DFT results

Within LDA, Hf2VS2Se4 (P-3m1) (uniaxial ε_[0001] = +1.6%, ε_⊥ = 0) is found to have a net magnetic moment of 0.12 μB/atom. Within GAM, FeCu2 (Fmmm) (+0.75% equibiaxial strain in (001)) (remark: not the ground state) is found to have a net magnetic moment of 0.00 μB/atom. Within r2SCAN, Nb3VO8 (Pmmm) (uniaxial strain ∥ [100]: -0.8%) is found to have a net magnetic moment of 0.26 μB/atom. Ti3VS3Se5 (P3m1) (uniaxial strain ∥ [1-100]: +3%) was studied in HSE06+D3(BJ), where its net magnetic moment equals 0.09 μB/atom. Within rev-vdW-DF2, TiMn2S6 (P-3m1) is found to have a net magnetic moment of 0.64 μB/atom. BaIrPtO6 (P312) (-0.5% equibiaxial strain in (0001)) was studied in r²SCAN+SOC, where its net magnetic moment equals 0.29 μB/atom. Within PBEsol+SOC, Rh7Co (Fm-3m) (remark: not the ground state) is found to have a net magnetic moment of 0.38 μB/atom. D019 MoCo3 (P63/mmc) was studied in PBEsol, where its net magnetic moment equals 0.19 μB/atom. UNi2Ge2 (I4/mmm) (+3% equibiaxial strain in (100)) was studied in LDA, where its net magnetic moment equals 0.00 μB/atom. Within HSE06, CrRuIrGa (R3m) (+2% uniaxial strain along [1-100], other dimensions held) is found to have a net magnetic moment of 0.00 μB/atom. MnNi3Al2 (P-3m1) was studied in PBEsol, where its net magnetic moment equals 0.65 μB/atom. TmMn2Ge2 (I4/mmm) was studied in LDA+U, where its net magnetic moment equals 0.95 μB/atom. Within AM05, BiCo2F9 (P321) is found to have a net magnetic moment of 0.66 μB/atom. Within AM05, PbMnWO6 (P312) (spins up-down-up-down) is found to have a net magnetic moment of 0.00 μB/atom. PuS (Pm-3m) was studied in HSEsol, where its net magnetic moment equals 2.96 μB/atom. Fe6BSi2 (P-62m) was studied in r2SCAN, where its net magnetic moment equals 1.49 μB/atom. hematophanite (Pb4Fe3O8Cl) (at a pressure of 6 GPa) was studied in mBEEF, where its net magnetic moment equals 0.92 μB/atom. AgNaVF6 (F-43m) was studied in LDA, where its net magnetic moment equals 0.11 μB/atom. Fe3Co2 (P-3m1) (-3% equibiaxial strain in (0001)) was studied in BEEF-vdW, where its net magnetic moment equals 2.25 μB/atom. RhNi2Sn (P4/mmm) was studied in r2SCAN, where its net magnetic moment equals 0.26 μB/atom. WFeRu6 (P4/mmm) (+3.38% shear strain between [001] and [110]) was studied in PBEsol (remark: not the ground state), where its net magnetic moment equals 0.00 μB/atom. Within optB88-vdW, Ba2NiO4 (Fd-3m) is found to have a net magnetic moment of 0.57 μB/atom. Within SOGGA, CoNi7B4 (Amm2) is found to have a net magnetic moment of 0.06 μB/atom. GdZn2SiGe (P4/nmm) was studied in r2SCAN, where its net magnetic moment equals 1.42 μB/atom. URh2Si2 (I4/mmm) (+1.2% equibiaxial strain in (110)) was studied in PBEsol, where its net magnetic moment equals 0.00 μB/atom. Within r2SCAN, La2CoO4 (Cmce) (spins ferromagnetic) is found to have a net magnetic moment of 0.35 μB/atom. Within vdW-DF-C09, Sr2CuMnO3Se (P4/nmm) is found to have a net magnetic moment of 0.50 μB/atom. CrRh2Ge (I4/mmm) was studied in MS0, where its net magnetic moment equals 0.00 μB/atom. Co2Cu3Fe3 (Pm) was studied in HSE06, where its net magnetic moment equals 1.60 μB/atom. YTi2BiO6 (I4mm) was studied in r2SCAN, where its net magnetic moment equals 0.17 μB/atom. Pb4V3O10 (I4/mmm) was studied in r2SCAN, where its net magnetic moment equals 0.18 μB/atom. RuNi2Pt2Pd (P4/mmm) (+2% equibiaxial strain in (001)) was studied in r2SCAN (remark: doubtful), where its net magnetic moment equals 0.23 μB/atom.